rev-vdW-DF2//r²SCAN+rVV10 run on hydrogen-terminated Si(001)-2×1 surface, in-plane strain +3.0% (positive = tensile), neutral N atom on Si's site, surface cell area 2.51 nm² (remark: r2SCAN+rVV10 missed its lab check; includes a rearrangement of the surface) finished: segregation energy from the ninth atomic layer to the top atomic layer (negative if favourable) = -0.92 eV, segregation energy from the ninth atomic layer to the third atomic layer (under a dimer row) (negative if favourable) = -0.51 eV, segregation energy from the ninth atomic layer to the fourth atomic layer (between the dimer rows) (negative if favourable) = 0.23 eV, segregation energy from the ninth atomic layer to the fourth atomic layer (under a dimer row) (negative if favourable) = -0.28 eV
HSE06-D3(BJ)//r²SCAN+rVV10 run on clean Si(001)-(2×1) under −3.0% biaxial strain, neutral Te atom on Si's site, surface cell area 2.22 nm² (remark: r2SCAN+rVV10 missed its lab check; includes a rearrangement of the surface; its electronic state is in doubt; may include the trapping of the dopant's carrier) finished: segregation energy from the ninth atomic layer to the top atomic layer (negative if favourable) = -3.75 eV, segregation energy from the ninth atomic layer to the third atomic layer (under a dimer row) (negative if favourable) = -1.22 eV, segregation energy from the ninth atomic layer to the fourth atomic layer (under a dimer row) (negative if favourable) = -1.10 eV